Calculated properties

Task: estimate the HSE06 result for O substituting for C (5-fold site) in Ti2Al2Hf2C5 (space group R-3m) (1 in 15).
Answer: density of states within about 0.4 eV of the Fermi energy 0.262 states/eV per atom

Q: What does rMS-RPBEl give for Hf4Ta2Al3C3 (space group No. 15)?
A: The density of states within about 0.4 eV of the Fermi energy is 0.318 states/eV per atom.

Q: What does rev-vdW-DF2 give for the point defect Na_In in Ti2InN MAX phase (substituted fraction x = 1/8)?
A: The density of states within about 0.4 eV of the Fermi energy is 0.571 states/eV per atom.

Task: estimate the PBEsol result for the point defect Vac_Zr^{0} (next to 4 Cu and 3 P) in Zr2CuP (space group No. 38) (28-atom supercell).
Answer: density of states within about 0.4 eV of the Fermi energy 0.668 states/eV per atom

Task: estimate the MGGAC result for Pb substituting for Ag (6-fold site) in BaAg2Bi2 (space group P-1) (1 in 12).
Answer: density of states within about 0.4 eV of the Fermi energy 0.308 states/eV per atom

Task: estimate the r²SCAN result for the point defect W_Ta in K3ScTa2O9 (space group No. 164) (with 16.7% tungsten).
Answer: density of states within about 0.4 eV of the Fermi energy 0.499 states/eV per atom

Q: What does PBEsol give for TaPt14Cu (space group No. 123)?
A: The density of states within about 0.4 eV of the Fermi energy is 1.073 states/eV per atom, the isotropic shear modulus μ (Hill approximation) is 89.90 GPa, the E_VRH is 243.6 GPa, the elastic constant C11 is 447.6 GPa, the elastic constant C12 is 169.7 GPa and the elastic constant C13 is 225.2 GPa.

Q: What does BEEF-vdW give for Ba4SrGaAl5 (space group P-6m2)?
A: The density of states within about 0.4 eV of the Fermi energy is 0.695 states/eV per atom.

Q: What does r²SCAN give for the point defect Al_Zn (next to 9 Ni and 3 Zn) in Ni3Zn4 (space group No. 176) (substituted fraction x = 1/16)?
A: The density of states within about 0.4 eV of the Fermi energy is 0.484 states/eV per atom.

Q: What does r²SCAN give for TaMo3 (space group No. 123)?
A: The density of states within about 0.4 eV of the Fermi energy is 0.478 states/eV per atom.

Q: What does PBEsol give for the point defect Ar_i^{0} in La2Ir4CoAs3 (space group No. 115) (30-atom supercell)?
A: The density of states within about 0.4 eV of the Fermi energy is 0.636 states/eV per atom, the spin polarization P close to the Fermi level is -12.94 %, the total spin moment per cell is 2.736 μB and the maximum site-projected spin moment is 1.078 μB.

Q: What does HSE06 give for InTe (space group Fm-3m) (remark: doubtful: the k-mesh, or the interpolation on it, may be too coarse)?
A: The density of states within about 0.4 eV of the Fermi energy is 0.418 states/eV per atom.

Q: What does optB86b-vdW give for Ca2Pd3NiAs4 (space group No. 115)?
A: The density of states within about 0.4 eV of the Fermi energy is 0.520 states/eV per atom.

Q: What does LDA give for the point defect Vac_Fe^{0} in UFe3B2 (space group No. 191) (36-atom supercell)?
A: The density of states within about 0.4 eV of the Fermi energy is 0.893 states/eV per atom.

Q: What does PBEsol give for the point defect Li_Pd (site 1 of 3) in Mg2Pd8Zn (space group No. 123) (substituted fraction x = 1/32)?
A: The density of states within about 0.4 eV of the Fermi energy is 0.670 states/eV per atom.

Q: What does rev-vdW-DF2 give for the point defect Vac_N^{0} (next to 1 Hf and 5 Ti) in HfTi4C2N3 (space group No. 12) (30-atom supercell)?
A: The density of states within about 0.4 eV of the Fermi energy is 0.338 states/eV per atom.

Q: What does rVV10 give for Pd3Nb6S16Br2 (space group P1) (middle pair)?
A: The density of states within about 0.4 eV of the Fermi energy is 0.250 states/eV per atom.

Task: estimate the PBEsol result for the point defect Co_Ni in Ni4AgIn (space group No. 216) (substituted fraction x = 1/16).
Answer: density of states within about 0.4 eV of the Fermi energy 1.049 states/eV per atom, spin polarization P close to the Fermi level -9.00 %, total spin moment per cell 2.223 μB and maximum site-projected spin moment 1.333 μB

Q: What does PBEsol give for the point defect Va_N^{0} in V3GaN (space group No. 63) (30-atom supercell)?
A: The density of states within about 0.4 eV of the Fermi energy is 0.785 states/eV per atom.

Q: What does optB88-vdW give for the point defect Mo_Y (site 2 of 2) in YSi3 (space group No. 139) (with 25% molybdenum)?
A: The density of states within about 0.4 eV of the Fermi energy is 0.410 states/eV per atom.

Task: estimate the SCAN+rVV10 result for YRuO4 (space group P21/c).
Answer: density of states within about 0.4 eV of the Fermi energy 0.548 states/eV per atom

Task: estimate the r²SCAN+SOC result for the point defect Ba_La in LaRh3Ga2 (space group No. 191) (substituted fraction x = 1/6).
Answer: density of states within about 0.4 eV of the Fermi energy 0.478 states/eV per atom

Q: What does rMS-RPBEl give for the point defect S_P^{0} in NiPS (space group No. 29) (24-atom supercell)?
A: The density of states within about 0.4 eV of the Fermi energy is 0.583 states/eV per atom.

Q: What does OFR2 give for the point defect Vac_Zn^{0} (site 2 of 4) in MgCoZn12 (space group No. 12) (28-atom supercell)?
A: The density of states within about 0.4 eV of the Fermi energy is 0.314 states/eV per atom.